Computed values

formula	space group	system	functional	remark	result
LiMnVO4	#63	-	PBE+U	not the ground state	highest spin moment of any atom 4.609 μB
NdPt3	#221	(111) slab, t_film = 4.7 Å	LDA	-	highest spin moment of any atom 3.097 μB
Cd3MnTe4	#25	-	r2SCAN	-	highest spin moment of any atom 4.394 μB
perovskite RbMnF3	#221	-	rSCAN	-	highest spin moment of any atom 4.283 μB
rutile-type MnF2	-	(001) slab, t_film = 8.3 Å	WC	not the ground state	highest spin moment of any atom 4.479 μB
PbFe2TiO6	R3	-	PBEsol	-	highest spin moment of any atom 3.635 μB
ordered Hf0.25Zr0.75O2	#121	tantalum-on-zirconium substitution (TaZr) (site 1 of 2), 1 of 12 replaced	r2SCAN	doubtful: differences from other cells or methods may come from unequal k-meshes, smearings or other settings	highest spin moment of any atom 0.374 μB
ZnAlCrS4	Imma	-	PBE	-	highest spin moment of any atom 2.659 μB; ΔH_mix relative to ZnCr2S4 (I41/amd) and ZnAl2S4 (I41/amd) -3.930 meV per atom